First-principles data

| compound | system | theory | remark | lg(k/s⁻¹) for passage over the barrier from the adsorbed state at 100 °C | lg(k/s⁻¹) for passage over the barrier from the adsorbed state at 200 °C | lg(k/s⁻¹) for passage over the barrier from the adsorbed state at 300 °C | lg(k/s⁻¹) for passage over the barrier from the adsorbed state at 400 °C |
|---|---|---|---|---|---|---|---|
| α-cristobalite SiO2(101) at a hydroxyl coverage of 4.9 nm⁻² (one OH per silanol Si) | reaction Y-O-H* + SiMe3(NMe2) → Y-O-SiMe3* + HNMe2 (next cycle's ligand exchange; following O-H* + YCp3 → O-Y(C5H5)2* + CpH and then O-Y(C5H5)2* + H2O → O-Y(C5H5)(OH)* + CpH and then O-Y(C5H5)(OH)* + H2O → O-Y(OH)2* + CpH; the grafted Y is bonded to three O and one OH of the surface), 1.63 nm² cell | transition-state theory on r²SCAN+rVV10 | this method missed its lab check on barriers; a barrierless path may exist; a surface group had already gained or lost an atom, unlike in the equation; the reference surface relaxed to a lower form; the starting fragment isn't quite the equation's | -5.8 | -2.1 | 0.3 | 1.9 |